ZrTi2Nb6 [C2/m], (100) surface, 9.6 Å film
functional: r2SCAN meta-GGA
surface energy γ: 2.48 J/m2

SrMgAg₅ [I4̄m2], (100) surface plane, film thickness 10.8 Å
functional: r²SCAN+SOC
remark: doubtful: it includes the strain energy of another functional's geometry
surface energy γ: 0.94 J/m2

Zr₄PtGa [P4/mcc], (101) surface plane, film thickness 4.2 Å
functional: r2SCAN meta-GGA
surface energy γ: 1.77 J/m2

Nb₃Rh₇ [C2/m], (100) surface plane, film thickness 13.7 Å
functional: HSE06 hybrid DFT
remark: doubtful: it includes the strain energy of another functional's geometry
surface energy γ: 2.52 J/m2

NbV₅W₄ [P4/mmm], (110) surface plane, film thickness 8.6 Å
functional: HSE06 hybrid DFT
remark: doubtful: it includes the strain energy of another functional's geometry
surface energy γ: 3.02 J/m2

VSn₂ [P6₄22], (0001) surface plane, film thickness 9.7 Å
functional: GGA-PBEsol
remark: doubtful
surface energy γ: 1.03 J/m2

UB₁₂ [Fm3̄m], (001) surface plane, film thickness 11.1 Å
functional: rVV10
remark: doubtful: it includes the strain energy of another functional's geometry
surface energy γ: 4.10 J/m2

Pt2ZnGa2 [P4/mbm], (100) surface, 6.9 Å film
functional: vdW-DF-C09
remark: doubtful: it includes the strain energy of another functional's geometry
surface energy γ: 1.94 J/m2

BaIn₂Ir₄Sn₄ [I4̄2m], (100) surface plane, film thickness 10.6 Å
functional: r²SCAN+D3(BJ)
surface energy γ: 1.93 J/m2

ordered YAs₀.₂Sb₀.₈ [I4/mmm], (001) surface plane, film thickness 15.1 Å
functional: GGA-PBEsol
surface energy γ: 0.64 J/m2

LaAu₃Ge [Cm], (010) surface plane, film thickness 9.7 Å
functional: PET-OMat-S (machine-learned potential)
surface energy γ: 0.83 J/m2

Pb₂FeTaO₆ [I4/m], (100) surface plane, film thickness 5.6 Å
functional: PET-OMat-S (machine-learned potential)
remark: not the ground state; doubtful
surface energy γ: 0.38 J/m2

Cd2Zn3S4Se [Imm2], (100) surface, 7.9 Å film
functional: Stillinger-Weber (force field)
surface energy γ: 1.01 J/m2

ordered Zr₀.₇₅Ti₀.₂₅Rh [P4/mmm], (110) surface plane, film thickness 4.4 Å
functional: GGA-PBEsol
surface energy γ: 1.72 J/m2

SrPd₂Al [R3̄m], (112̄0) surface plane, film thickness 8.7 Å
functional: r²SCAN+rVV10
surface energy γ: 1.24 J/m2

ordered NaCl₀.₈Br₀.₂ [C2/m], (010) surface plane, film thickness 4.0 Å
functional: HSE06 hybrid DFT
surface energy γ: 0.27 J/m2

wurtzite MgS [P63mc], (11-20) surface, 10.1 Å film
functional: DFT-LDA
remark: doubtful: it includes the strain energy of another functional's geometry
surface energy γ: 0.74 J/m2

LaRh2NiGa4 [R-3m], (10-10) surface, 6.0 Å film
functional: HSE06 hybrid DFT
remark: doubtful: it includes the strain energy of another functional's geometry
surface energy γ: 1.54 J/m2

TiCu₂ [Cmcm], (010) surface plane, film thickness 6.8 Å
functional: GGA-PBEsol
surface energy γ: 1.88 J/m2

V₂MoRu₃ [P4/mmm], (110) surface plane, film thickness 8.2 Å
functional: r2SCAN meta-GGA
remark: doubtful: it includes the strain energy of another functional's geometry
surface energy γ: 2.67 J/m2

Sc2ZnAl2 [P4/mbm], (100) surface, 9.8 Å film
functional: HSE12s
remark: doubtful: it includes the strain energy of another functional's geometry
surface energy γ: 1.59 J/m2

LuAuSi [P6̄m2], (112̄0) surface plane, film thickness 4.3 Å
functional: BEEF-vdW
remark: doubtful: it includes the strain energy of another functional's geometry
surface energy γ: 1.30 J/m2

SrLaAuGe [F-43m], (110) surface, 7.9 Å film
functional: WC
remark: doubtful: it includes the strain energy of another functional's geometry
surface energy γ: 0.86 J/m2

B₃PAsSb [Cm], (010) surface plane, film thickness 5.1 Å
functional: GGA-PBEsol
surface energy γ: 1.57 J/m2